First-principles data

At the PET-OMAD-S (machine-learned potential) level, Rh3YP (space group I4mm) shows a wavenumber of the lowest-lying optical phonon at the Brillouin zone centre (negative if imaginary) of 114.2 cm-1.
According to HSE06, the (100) surface of Cs2GeF2Cl4 (space group I4/mmm) (10.5 Å film) has a computed lowest direct bandgap of 4.620 eV.
According to r2SCAN+rVV10, a neutral Cr-site vacancy (VCr) (next to 2 Cr and 10 Ni) in Ni5Cr3 (space group Cmmm) (in the nickel-rich limit, using a cell of 32 atoms) has a defect formation enthalpy ΔH_f of 5.00 eV.
According to r2SCAN, a neutral O-site vacancy (v_O) (next to 3 Ca and 3 V) in VCa2O3 (space group C2/m) (48-atom simulation cell, with respect to the elemental phases) has a defect formation enthalpy ΔH_f of 6.37 eV.
According to HSE06, the (100) facet of Sn2Pd2Y (space group P4/nmm) (4.4 Å thick) has a computed band gap E_g of 0.00 eV.
According to PET-MAD-S 1.6 (machine-learned potential), InLa3Ge (space group Fmmm) has a volume per atom of 29.6 A^3/atom.
At the PBEsol level, a Fe substitutional on Ni (FeNi) (next to 6 Pt and 3 Y) in NiPtY (space group P31m) (1 out of 9) shows a density of electronic states g(E) within roughly 0.4 eV on either side of the Fermi level of 0.765 states/eV per atom, a spin polarisation of the electronic states near the Fermi level of -16.64 %, a net μ_spin per cell of 2.714 Bohr magnetons and a largest local spin magnetic moment μ_spin of 2.617 Bohr magnetons.
At the PBEsol level, the (110) surface of Ti2Rh (space group I4/mmm) (4.3 Å film) shows a surface energy per unit area of 2.30 J m-2.
At the MACE-MPA-0 (machine-learned potential) level, a Zn substitutional on Ag (ZnAg) in delafossite AlAgO2 (space group R-3m) (1 out of 7) shows a ΔE_sub of -0.72 eV.
According to r2SCAN, Sn substituting for Ge (9-fold site) in Y5Ge6 (space group Cmmm) (1 in 18) has a ΔE_sub of 0.48 eV.
At the r2SCAN level, Ir4ZrCaSi4 (space group P4/mmm) shows a lattice constant a of 4.023 Å and a unit cell dimension c of 9.900 Å.
At the PBEsol level, the (110) facet of TiHfSe4 (space group Imma) (7.7 Å thick) shows an electron work function of 5.35 eV.
According to GW (G₀W₀@PBEsol), the (110) facet of CuKH2 (space group C2/m) (4.2 Å thick) has a computed band gap E_g of 4.07 eV.
At the PBEsol level, the (001) surface of Mn6FeCo5 (space group Immm) (17.8 Å film) shows a mean nearest-neighbor separation of 2.389 Å, a distance between the top and bottom atomic planes of the slab of 15.94 Å and a shortest interatomic contact of 2.299 Å.
At the PBEsol level, neutral Sn on the Se site (SnSe) (next to 6 Pb) in SnCd2Pb2Se5 (space group C2/m) (30-atom simulation cell, with respect to the elemental phases) shows a defect formation enthalpy ΔH_f of 2.51 eV.
At the PBEsol+D3(BJ) level, the (001) facet of NaCl (14.0 Å thick) shows an ionization energy of 6.73 eV. Experimentally, NaCl (Fm-3m) has an ionisation energy of 8.54 eV (photoelectric threshold).
According to PET-MAD-S 1.6 (machine-learned potential), a neutral S-on-Se antisite (site 3 of 7) in Sn2Pt3S3Se7 (space group P3m1) (45-atom cell, from the pure elements) (remark: doubtful: it includes the strain energy of another functional's geometry) has a defect formation enthalpy ΔH_f of -0.25 eV.
According to PBEsol, a neutral Ca-site vacancy (VCa) in Ag2Mg4Ca (space group P4_2/mnm) (supercell of 28 atoms) has a density of electronic states g(E) within roughly 0.4 eV on either side of the Fermi level of 0.413 states/eV per atom.
At the r2SCAN level, Mg2Rh (space group Cmcm) shows a lattice constant a of 3.206 Å, a cell parameter along the b axis of 13.60 Å, a unit cell dimension c of 4.483 Å, a mass density of 5.148 g/cm³, a mean nearest-neighbor separation of 2.684 Å and a shortest interatomic contact of 2.650 Å.
At the mBEEF level, Ga2AlFe9 (space group P-3m1) shows a density of electronic states g(E) within roughly 0.4 eV on either side of the Fermi level of 0.468 states/eV per atom, a spin polarisation of the electronic states near the Fermi level of -47.53 % and a largest local spin magnetic moment μ_spin of 2.502 Bohr magnetons.
At the PBEsol level, Zn4Ba3Ge2 (space group C2/m) shows a volume per atom of 26.7 A^3/atom.
At the rVV10 level, HfTa2SnSe8 (space group P2/m) shows a ΔH_f of -0.76 eV/atom.
According to HSE12s, the (010) surface of La3Ir3Ga2 (space group Cmcm) (11.8 Å film) has a density of electronic states g(E) within roughly 0.2 eV on either side of the Fermi level of 0.426 states/eV per atom.
At the r2SCAN+D3(BJ) level, V2CS (space group R-3m) shows a density of electronic states g(E) within roughly 0.4 eV on either side of the Fermi level of 0.648 states/eV per atom.
According to r2SCAN, a Zr substitutional on Hf (ZrHf) in AlFe4Hf (space group F-43m) (1 out of 4) has a lattice constant a of 6.854 Å, a ⟨d⟩ from the doped site to its 16 NNs of 2.885 Å and a relative change in mean atomic volume of 0.471 %.
According to r2SCAN, Hf6ZrN7 (space group C2/m) has a density of electronic states g(E) within roughly 0.4 eV on either side of the Fermi level of 0.302 states/eV per atom.
At the HSE06 level, a Na substitutional on Ag (NaAg) in AgBa2O3 (space group Immm) (1 out of 5) shows a ΔE_sub of -1.60 eV.
At the r2SCAN+D3(BJ) level, a 2D sheet of MgPSe3 (space group R-3) (1-layer slab) shows a direction-averaged hole mass m_h (harmonic mean) of 0.555 mₑ.
At the HSE06 level, BiGdO4 (space group P2_1/c) shows a largest local spin magnetic moment μ_spin of 6.926 Bohr magnetons.
According to sX-LDA, the (11-20) surface of Ba2AuO2I (space group R-3m) (4.3 Å film) (remark: doubtful: it includes the strain energy of another functional's geometry) has a surface energy per unit area of 0.44 J m-2.
According to r2SCAN+SOC, a Pt substitutional on Al (PtAl) (6-fold site) in delta-Ni2Al3 (space group P-3m1) (1 out of 18) has a density of electronic states g(E) within roughly 0.4 eV on either side of the Fermi level of 0.360 states/eV per atom.
According to r2SCAN, As substituting for In in thortveitite-type In2Ge2O7 (space group C2/m) (1 in 6) has a computed widest band gap in the vicinity of the Fermi level of 2.458 eV and a computed electronic gap between occupied and empty levels of 2.458 eV. As measured, undoped In2Ge2O7 (C2/m) has a band gap of 4.43 eV.